DFT results

initially bare amorphous InGaZnO4 surface at an adsorbed HF coverage of 7.7 nm⁻², removal of one surface atom as H2O(g), 1.16 nm² cell / HSE06//r2SCAN+rVV10 (remark: not checked against measurements; a rebuilt layer, which a real surface needn't reach; an upper bound; one patch of a glass that a learned potential made) / lowest removal energy found among the sites, with any ligands supplied by the surface: 0.79 eV
anation of aqueous [VF3(H2O)3] by F⁻ to give [VF4(H2O)2]⁻ and H2O / LC-ωPBE-D3(BJ)/SMD//B3LYP-D4 with no outer waters (remark: the same calculation in ωB97M-V/SMD missed its lab check; the method's mean absolute error on like measurements is 8.8 log units) / log10 of the complex formation constant at 25 °C: 12.5
ZrLiSe2 [P-3m1, trigonal], r2SCAN structure / HSE06 + Boltzmann transport with a constant relaxation time (remark: the same calculation in r2SCAN missed its lab check on Hall coefficients for a constant mean free path; the lattice has imaginary phonons at 295 K in one or more functionals; so anisotropic that a polycrystal's value can lie far from the mean) / ordinary low-field Hall coefficient RH for B ∥ a at 295 K (negative for electrons): -0.282 ×10⁻¹⁰ m³/C / ordinary weak-field Hall coefficient at 295 K with the field along the c axis (negative for electron-like carriers): -2.90 ×10⁻¹⁰ m³/C / 295 K ordinary Hall coeff. (low field, avg. over directions, − for electrons, + for holes): -1.15 ×10⁻¹⁰ m³/C
Si(100)-(2×1) surface with every surface dimer terminated by one H per atom, etch step (*Si)2(*SiH)GeF + HF(g) → (*Si)(*SiH)GeF2 + *SiH (HF breaking the Ge-Si back bond; Ge in place of the reacting Si atom), 1.18 nm² cell / ωB97M-V//r2SCAN+rVV10 (remark: not checked against measurements) / E_ads before reaction (negative = bound): -0.54 eV / reaction energy from the separated reactants to the product: -0.04 eV
polar orthorhombic (Pca21) ZrO2 with Sc on 6.25% of the cation sites and compensating vacancies on 1.56% of the O sites, (111) film at 0% biaxial strain, one quasi-random Zr30Sc2O63 cell, single domain, axis 1 the long one and 3 along the polarization as counted from fluorite / LDA (remark: not checked against measurements) / stiffness coefficient C44: 79 GPa / stiffness coefficient C55: 85 GPa / stiffness coefficient C66: 118 GPa
pair of neutral Ne and Hf atoms in vacuum, lowest electronic state found, spin-unrestricted / scalar-relativistic PBE0 (remark: unlike r2SCAN's) / number of excess majority-spin electrons at a distance of 1.5 Å: 2 / number of excess majority-spin electrons at a distance of 1.6 Å: 2
elementary step *AlI → *Al + *I on Mo(110) / optB88-vdW//rev-vdW-DF2 (remark: this method puts whole depositions too far uphill) / energy of reaction with all species adsorbed separately: -0.49 eV
ionizing collision of an electron with a free SiHBrI2 molecule producing SiHBrI + I⁺ + 2e / B2GP-PLYP-D3(BJ)//ωB97X-D3(BJ) (remark: not checked against measurements) / 0 K thermochemical limit for the reaction: 13.26 eV
gas-phase electron-impact dissociative ionization e + RhO(OH) → Rh(OH)⁺ + O + 2e / PBE0-D3(BJ)//ωB97X-D3(BJ) (remark: not checked against measurements; a ground state's spin is unsure) / 0 K thermochemical limit for the reaction: 12.36 eV
amorphous In-Ga-Zn oxide (In:Ga:Zn = 1:1:4), O atom (bonded to 1 In and 3 Zn; 3.26 Å from the defect) at an O vacancy (charge 0; the missing O was bonded to 1 In, 1 Ga and 1 Zn; nearest metals Ga at 1.4 Å, Zn at 1.5 Å, In at 2.8 Å, Ga at 3.3 Å and Zn at 3.5 Å) / r²SCAN (remark: such values missed their lab check; a learned potential made the glass) / ¹⁷O C_Q: -2.74 MHz / EFG asymmetry parameter η: 0.76
a-Al2O3 slab with 7.2 surface OH per nm², reaction C3H9OSi* + H2 → C3H10OSi + H* at a full inhibitor layer of hexamethyldisilazane (bound by SiMe3(NHSiMe3) + H* → SiC3H9* + SiC3H11N; 2.7 per nm²), 1.11 nm² cell, gas at 10 Pa / transition-state theory on HSE06-D3(BJ)//r2SCAN+rVV10 (remark: r2SCAN+rVV10 missed its lab check on layers' densities and losses; one patch of a glass that a learned potential made; the slab has a lower form) / Arrhenius activation energy of the reaction from the adsorbed state at 250 °C: 1.58 eV / log10(k/s⁻¹) from the adsorbed state at 250 °C: -4.8 / log kb (base 10, backward reaction, s⁻¹) at 250 °C: 7.7 / activation energy from the local Arrhenius slope for gaseous product desorption at 250 °C: 1.23 eV / base-10 logarithm of the product desorption rate constant in s⁻¹ at 250 °C: 6.6 / log10 of the reaction probability at 250 °C: -19.2
gas-phase ion-pair formation e⁻ + HfCp2 → HfCp⁺ + Cp⁻ + e⁻ / r2SCAN-D4//ωB97X-D3(BJ) (remark: not checked against measurements; a ground state's spin is unsure) / 0 K thermochemical limit for the reaction: 8.86 eV
H2S adsorbed on monolayer WSe2 (freestanding), coverage 0.66 per nm², intact / r2SCAN+rVV10 (remark: not checked against measurements) / Ead (negative values indicate attraction to the surface): -0.16 eV
the product complex of the gas-phase protolysis Cu(Me-amd) + HCOOH → Cu(HCOO) + HMe-amd, singlet; HMe-amd: N,N'-dimethylacetamidine, Me-amd: N,N'-dimethylacetamidinate / ωB97X-D3(BJ) / r_Cu–N (bond cleaved in the reaction): 1.90 angstrom / Mayer bond order of the Cu–N bond broken in the reaction: 0.66 / r_H–O (bond cleaved in the reaction): 1.88 angstrom / Mayer bond order of the H–O bond broken in the reaction: 0.14 / copper–oxygen distance for the bond that the reaction forms: 1.89 angstrom / Mayer bond order for the copper–oxygen bond established in the course of the reaction: 0.68
interstitial H in amorphous Ga-Zn oxide (Ga:Zn = 1:2), 156-atom sample no. 6 / HSE06 (remark: a learned potential made the glass; the activation energy is too high, to judge by measurements; a lower path may be missing) / activation energy for long-range migration out of the deepest trap site, charge +1: 1.36 eV
wurtzite AlN [P63mc], Si on Al's site, net spin 1 μB at charge 0 and 0 μB at charge -1 / r²SCAN (remark: one charge is never the lowest (negative U); such energies were too low in their lab check) / vertical excitation energy from the defect level to the CBM, initial charge state -1: 1.86 eV / Eem for hole capture at q = -1 (vertical, if radiative): 3.04 eV